| crystal | space group | functional | calculated band gap [eV] |
|---|---|---|---|
| Li4BeN2 | R-3m | DFT-r2SCAN | 2.50 |